DFT results

Zn6SeTe5 (C2), (100) surface, 12.7 Å film
functional: HSE06@PBE
EA: 3.25 eV

FeSi-type PtAl (001) surface, 9.7 Å film
functional: MEAM (force field)
surface energy per unit area: 1.40 J m-2

Ta2NbAl9 (C2/m), (100) surface, 6.8 Å film
functional: LDA
average nearest-neighbor distance ⟨dNN⟩: 2.638 angstrom
extent of the slab's atomic coordinates along the surface normal: 4.989 angstrom
separation of the closest pair of atoms: 2.597 angstrom

ordered AlP0.75As0.25 (11-20) surface (R3m, #160), 9.8 Å film
functional: r2SCAN
remark: doubtful: it includes the strain energy of another functional's geometry
surface energy per unit area: 0.99 J m-2